DFT results

DFT-LDA gives SrPdP in I4_1md, tetragonal a lowest optical phonon at the zone centre (negative if imaginary) of 106.0 cm⁻¹. PET-OMat-S (machine-learned potential) gives Mg3Cu3S4Te2 in P3m1, trigonal a lowest optical phonon at the zone centre (negative if imaginary) of 13.28 cm⁻¹. DFT (PBEsol) gives CaMg2As2O8 in P-3, trigonal a lowest optical phonon at the zone centre (negative if imaginary) of 55.05 cm⁻¹, a mean electronic relative permittivity of 2.757, a long-wavelength refractive index (mean over directions) of 1.661 and a birefringence (extraordinary less ordinary index) of -0.003. MACE-MPA-0 (machine-learned potential) gives WMo5N3 in P3m1 a lowest optical phonon at the zone centre (negative if imaginary) of 43.50 cm⁻¹. HSE06 hybrid DFT predicts that Tl3ClBr2 in P-3m1 has a lowest optical phonon at the zone centre (negative if imaginary) of 25.05 cm⁻¹. r2SCAN meta-GGA predicts that Cd4Hg3S6Se in R3m, rhombohedral (at 1 GPa) has a lowest optical phonon at the zone centre (negative if imaginary) of 13.53 cm⁻¹. DFT (PBEsol) gives PdCuAl2 in P4/mmm (on the lattice of PdCuZn2) a lowest optical phonon at the zone centre (negative if imaginary) of 110.2 cm⁻¹. PET-OMat-S (machine-learned potential) gives ZnCd4SSe4 in Imm2, orthorhombic a lowest optical phonon at the zone centre (negative if imaginary) of 36.32 cm⁻¹. SevenNet-l3i5 (machine-learned potential) predicts that Na4AgCl5 in R-3m, rhombohedral has a lowest optical phonon at the zone centre (negative if imaginary) of 38.68 cm⁻¹. DFT (PBEsol) predicts that TaWN in P31m, trigonal has a lowest optical phonon at the zone centre (negative if imaginary) of 107.1 cm⁻¹, a resistivity from phonons at 300 K (in the basal plane) of 69.85 μΩ cm, a resistivity from phonons at 300 K (along c) of 40.60 μΩ cm, an electron-phonon coupling constant λ of 0.726 and an electrons' mean free path at 300 K of 2.766 nm. DFT (PBEsol) gives TiV in P2_1/m, monoclinic a lowest optical phonon at the zone centre (negative if imaginary) of 110.8 cm⁻¹. r2SCAN meta-GGA predicts that ordered Ba0.75Ca0.25Te in Cmmm, orthorhombic has a lowest optical phonon at the zone centre (negative if imaginary) of 44.16 cm⁻¹, a mean electronic relative permittivity of 5.495 and a long-wavelength refractive index (mean over directions) of 2.344. HSE06 hybrid DFT predicts that B2 MnPd (+1.2% biaxial strain in the (001) plane) (remark: not the ground state) has a lowest optical phonon at the zone centre (negative if imaginary) of 192.6 cm⁻¹. DFT-LDA predicts that Cd3Hg2S4Te in Imm2 (+3% biaxial strain in the (100) plane) has a lowest optical phonon at the zone centre (negative if imaginary) of 20.54 cm⁻¹. PET-OMat-S (machine-learned potential) gives Ni2HfAs2 in P-3m1 a lowest optical phonon at the zone centre (negative if imaginary) of 91.82 cm⁻¹. r2SCAN meta-GGA predicts that MgCoNi2C in P4/mmm, tetragonal has a lowest optical phonon at the zone centre (negative if imaginary) of 130.9 cm⁻¹.